Simulation summary

Crystal; Method; Work per unit area to separate the interface into two free surfaces [J/m²]; Shortest interfacial contact distance [Å]; Dipole potential step across the interface [eV]
Pnma TlAgTe(001) on Fm-3m MgS(100); r²SCAN+rVV10; 0.353; 2.72; 0.230